{"compound": "gaseous BH2F", "system": "name: fluoroborane", "method": "ωB97M-V//ωB97X-D3(BJ)", "vertical ionization energy [eV]": 12.56, "adiabatic ionization energy [eV]": 11.83}
{"compound": "gaseous RuO2Cl2", "system": "name: dichlorodioxoruthenium", "method": "B2GP-PLYP-D3(BJ)//ωB97X-D3(BJ)", "remark": "not checked against measurements; the double hybrid and the other functionals disagree; spin-contaminated", "vertical ionization energy [eV]": 11.31}